* BaCa2Cl6(10-11) surface (P-31m, #162): band alignment in G0W0 (on r2SCAN's bands) G0W0 ionization potential of the most stable surface 10.02 eV, E_vac − E_CBM (G0W0, most stable face) 1.27 eV
* zinc-blende AlP (F-43m), (110) surface: band alignment in G0W0 (on r2SCAN's bands) G0W0 ionization potential of the most stable surface 6.73 eV
* BaCdAs2O7(0 1 0) surface (P-1, #2): band alignment in G0W0 (on r2SCAN's bands) G0W0 ionization potential of the most stable surface 8.79 eV, E_vac − E_CBM (G0W0, most stable face) 3.24 eV
* P-gold(I) bromide(0 0 1) surface: band alignment in G0W0 (on r2SCAN's bands) G0W0 ionization potential of the most stable surface 6.45 eV, electron affinity from one-shot GW 3.64 eV
* Bi2Se2S (Pnma), (100) surface: band alignment in G0W0 (on r2SCAN's bands) G0W0 ionization potential of the most stable surface 6.07 eV, electron affinity from one-shot GW 4.51 eV
* Y4TiSi2O9F6 (Cmcm), (100) surface: band alignment in G0W0 (on r2SCAN's bands) G0W0 ionization potential of the most stable surface 8.96 eV, E_vac − E_CBM (G0W0, most stable face) 3.26 eV
* strontium zirconate(0 1 0) surface (Pnma, #62): G0W0 from r2SCAN, with the vacuum from r2SCAN (remark: from the mean of two faces 1.6 eV apart; about 1.6 eV more on a face of like energy) G0W0 ionization potential of the most stable surface 6.32 eV, E_vac − E_CBM (G0W0, most stable face) 0.42 eV
* KAlTe2(1 1 0) surface (I4/mcm, #140): band alignment in G0W0 (on r2SCAN's bands) (remark: about 2.2 eV more on a face of like energy) G0W0 ionization potential of the most stable surface 4.41 eV, electron affinity from one-shot GW 1.33 eV
* PrAsO3 (P21/m), (11-1) surface: band alignment in G0W0 (on r2SCAN's bands) (remark: 4f levels left out) G0W0 ionization potential of the most stable surface 6.91 eV, E_vac − E_CBM (G0W0, most stable face) 2.20 eV
* Ho4Zr3O12 (P-1), (01-2) surface: band alignment in G0W0 (on r2SCAN's bands) (remark: 4f levels left out) G0W0 ionization potential of the most stable surface 7.94 eV, E_vac − E_CBM (G0W0, most stable face) 1.50 eV
* pyroxene-type BiGaO3(0 1 0) surface: band alignment in G0W0 (on r2SCAN's bands) (remark: about 1.7 eV more on a face of like energy) G0W0 ionization potential of the most stable surface 5.87 eV, E_vac − E_CBM (G0W0, most stable face) 2.39 eV
* BaMg2S3 (Immm), (010) surface: band alignment in G0W0 (on r2SCAN's bands) G0W0 ionization potential of the most stable surface 6.37 eV, electron affinity from one-shot GW 2.62 eV
* Bi3InTe6(0001) surface (R3m, #160): band alignment in G0W0 (on r2SCAN's bands) (remark: from the mean of two unlike faces) G0W0 ionization potential of the most stable surface 5.79 eV, electron affinity from one-shot GW 5.25 eV
* LuScO3 (Ibca), (111) surface: band alignment in G0W0 (on r2SCAN's bands) G0W0 ionization potential of the most stable surface 7.61 eV, electron affinity from one-shot GW 1.30 eV
* CsNa2F3(0 0 1) surface (Immm, #71): band alignment in G0W0 (on r2SCAN's bands) G0W0 ionization potential of the most stable surface 9.02 eV, electron affinity from one-shot GW -1.19 eV
* Mg2ZnSeS2(1 1 0) surface (Cmc2_1, #36): band alignment in G0W0 (on r2SCAN's bands) G0W0 ionization potential of the most stable surface 7.82 eV, electron affinity from one-shot GW 3.20 eV